DFT results

## ceria (CeO2) (space group Fm-3m), Na substituting for Ce, 1 in 16
optPBE-vdW results
net magnetic moment of the simulation cell (spin only): 3 μB
largest on-site spin moment: 0.225 μB

## TaNb2VN4(11-20) surface (space group P3m1), film thickness 7.2 Å
DFT-r2SCAN results
remark: doubtful
DOS near E_F (about ±0.2 eV): 0.220 states/eV per atom
spin polarization near E_F: 4.05 %
largest on-site spin moment: 1.173 μB

## MnAlSi (space group I4mm), bismuth-for-silicon substitution, 1/16 substitution
DFT-PBEsol results
computed widest band gap in the vicinity of the Fermi level: 0.259 eV
computed energy gap between occupied and unoccupied states: 0.000 eV

## Ga4BNP4(010) surface (space group Cm), film thickness 7.2 Å
DFT-HSE06 results
electron affinity χ: 3.84 eV

## KReO4 (space group I41/a), neutral O interstitial, 24-atom cell
rMS-RPBEl results
computed widest band gap in the vicinity of the Fermi level: 3.153 eV
computed energy gap between occupied and unoccupied states: 3.153 eV

## AgCu (space group P4/nmm)
DFT-r2SCAN results
lattice constant a: 2.864 Å
unit-cell edge length c: 14.02 Å
crystal density: 9.896 g/cc
avg. NN distance r_NN: 2.620 Å
separation of the closest pair of atoms: 2.461 Å
measured: AgCu (amorphous): density = 9.75 g/cm³ (metallic glass)

## Mg2MnGaN4 (space group Pmn21)
OFR2 results
largest on-site spin moment: 1.695 μB

## Ba2RuIrGa6 (space group Fm-3m), nickel-for-ruthenium substitution, 1/4 substitution
DFT-r2SCAN results
remark: doubtful
ΔE_sub: 0.81 eV

## CeCoSb2(101) surface (space group P4/nmm), film thickness 11.8 Å
GAM results
remark: doubtful
computed band gap E_g: 0.00 eV

## MnIr3Al2 (space group P4/mmm), lead-for-aluminum substitution, 1/8 substitution
PBEsol+SOC results
DOS near E_F (about ±0.4 eV): 0.418 states/eV per atom
net magnetic moment of the simulation cell (spin only): 0.101 μB
largest on-site spin moment: 3.636 μB
largest single-atom μ_orb (magnitude): 0.058 μB

## H4CuBO4Cl (space group P4/n)
PBEsol+DMFT results
maximum dynamically screened moment of a d shell in the paramagnetic state: 0.889 μB
largest instantaneous d-shell moment m_inst: 0.949 μB

## φ-AgIn2, lithium-for-indium substitution, 1/16 substitution
DFT-r2SCAN results
DOS near E_F (about ±0.4 eV): 0.367 states/eV per atom

## Ge3Si (space group P21/m)
DFT-HSE06 results
computed widest band gap in the vicinity of the Fermi level: 0.847 eV
computed energy gap between occupied and unoccupied states: 0.847 eV

## tungsten diboride (space group R-3m), titanium-for-tungsten substitution, Ti doping level: 7.14%
DFT-r2SCAN results
DOS near E_F (about ±0.4 eV): 0.270 states/eV per atom

## ordered Cs0.2Rb0.8F(010) surface (space group C2/m), film thickness 8.0 Å
optPBE-vdW results
ionization potential (IP): 5.49 eV

## YPdAs (space group P4/nmm), phosphorus-for-arsenic substitution, 1/8 substitution
DFT-r2SCAN results
lattice constant a: 4.112 Å
unit-cell edge length c: 6.939 Å
average bond length at the dopant site (9 nearest neighbors): 2.818 Å
relative change in volume per atom: -0.764 %

## SrTe2 (space group I4/mcm), neutral interstitial lithium atom, 48-atom supercell, Te-rich conditions
PET-MAD-S 1.6 (machine-learned potential) results
formation energy: -0.85 eV

## CaMgAuIn(110) surface (space group C2/m), film thickness 8.2 Å
DFT-r2SCAN results
avg. NN distance r_NN: 2.777 Å
vertical distance between the film's topmost and bottommost nuclei: 6.915 Å
separation of the closest pair of atoms: 2.624 Å

## MgScCu2 (space group Fm-3m), (110) surface, 8.9 Å film
DFT-r2SCAN results
work function Φ: 3.62 eV

## SrAl12 (space group I4/mmm), neutral strontium vacancy defect, supercell of 52 atoms
MGGAC results
DOS near E_F (about ±0.4 eV): 0.367 states/eV per atom

## sodium hexafluorostannate (space group P-31m), neutral fluorine vacancy defect, supercell of 27 atoms
DFT-PBEsol results
net magnetic moment of the simulation cell (spin only): 1 μB
largest on-site spin moment: 0.153 μB

## Ti2Ni2GeSi (space group Pmc21), (110) surface, 9.7 Å film
r2SCAN+rVV10 results
surface energy per unit area: 3.01 J m⁻²

## Pd2Au3Sn2 (space group C2/m)
DFT (LDA) results
DOS near E_F (about ±0.2 eV): 0.280 states/eV per atom

## Mg2CdZn5O8 (space group P3m1), neutral Zn vacancy (site 1 of 5), 64-atom cell
DFT-r2SCAN results
net magnetic moment of the simulation cell (spin only): 2 μB
largest on-site spin moment: 0.492 μB

## Cs2K2HgAs2 (space group R-3m), neutral arsenic vacancy defect, relative to the pure elements, supercell of 28 atoms
DFT-r2SCAN results
formation energy: 2.28 eV

## V4InC2Sb (space group P-6m2)
DFT-PBEsol results
ΔE_f: -0.39 eV per atom

## cadmium germanium nitride(010) surface (space group Pna21), film thickness 10.3 Å
DFT-r2SCAN results
electron affinity χ: 4.57 eV

## BaRuIrAs2(100) surface (space group I-4m2), film thickness 6.1 Å
DFT-HSE06 results
work function Φ: 3.96 eV

## MgZnVO4 (space group Imma)
MACE-MPA-0 (machine-learned potential) results
volume per atom: 11.0 Å3/atom

## CaBiO3 (space group R3), Sn substituting for Bi (site 1 of 2), 1 in 6
DFT-HSE06 results
remark: doubtful: the cell isn't fully relaxed
computed widest band gap in the vicinity of the Fermi level: 1.542 eV
computed energy gap between occupied and unoccupied states: 1.032 eV
net magnetic moment of the simulation cell (spin only): 1 μB
largest on-site spin moment: 0.171 μB

## Ca3Ir2B (space group C2/c)
OFR2 results
remark: doubtful: it includes the strain energy of another functional's geometry
ΔE_f: -0.46 eV per atom

## PdNi2Ge4 (space group R-3m), platinum-for-nickel substitution, 1/8 substitution
DFT-HSE06 results
DOS near E_F (about ±0.4 eV): 0.270 states/eV per atom